When Co(CO)3 on the (0001) surface of cobalt is calculated with rev-vdW-DF2 (remark: a ligand is bound by another atom than usual), the shortest Co_ads–Co_surf distance is 2.36 Å, the minimum adsorbate–surface C–Co distance is 1.83 Å, the longest intra-adsorbate Co-O bond length is 2.19 Å, the longest intra-adsorbate C-O bond length is 1.24 Å and the Co–C bond distance in the adsorbate is 1.91 Å.